DFT results

With DFT (r2SCAN), we obtain for kyawthuite (BiSbO4) in C2/c a calculated least direct gap of 3.41 eV.

With DFT-PBE, we obtain for orthorhombic KCuTiSe3 (potassium copper titanium selenide) in Cmcm an energy of formation of -1.0 eV per atom.

Calculations on TiVF6 in Fm-3m with hybrid DFT (HSE06) yield a calculated least direct gap of 1.31 eV.

With DFT-PBEsol, we obtain for Th2Ni2In in P4/mbm a net moment of 0.0 μB per atom.

Calculations on orthorhombic intermetallic Ta2Ni in Fddd with DFT-PBE yield a density of 14.78 g/cm³, an energy above competing phases of 18 meV/atom, a cohesive energy of 7.24 eV/atom and a states at Fermi level of 1.16 per eV per atom.

Calculations on monoclinic Si5As3H in P21/m with r2SCAN+rVV10 yield an energy of formation of 0.0 eV per atom.

With DFT (r2SCAN), we obtain for orthorhombic intermetallic Ta3NbNi2 in F222 a volume of 15 Å³ per atom.

Calculations on orthorhombic CsSrInSe3 (cesium strontium indium selenide) in Cmcm with DFT-PBE yield a net moment of 0.0 μB per atom.

Calculations on cubic IrPTe in P213 with hybrid DFT (HSE06) yield a calculated band gap of 1.5 eV.

With hybrid DFT (HSE06), we obtain for triclinic Pb3C12ClF5 in P1 a calculated band gap of 0.1 eV.

With DFT (r2SCAN), we obtain for tetragonal Ba3Pd2Ag4Ge6 (barium palladium silver germanide) in I4/mmm a net moment of 0.0 μB per atom.

Calculations on orthorhombic K2AuAs (potassium gold arsenide) in Cmcm with hybrid DFT (HSE06) yield a calculated band gap of 1.5 eV.

With r2SCAN+rVV10, we obtain for Cu2ZnI4 in I-4 an energy of formation of -0.4 eV per atom.

With r2SCAN+U, we obtain for monoclinic Cr2OCl2 in C2/c a volume of 19 Å³ per atom.

Calculations on orthorhombic Re2NiBe2Si (rhenium nickel beryllium silicide) in Cmcm (no spin) with DFT (r2SCAN) yield a volume of 11 Å³ per atom.

With r2SCAN+U, we obtain for trigonal BaNi(TeO3)2 in P-3 a volume of 20 Å³ per atom.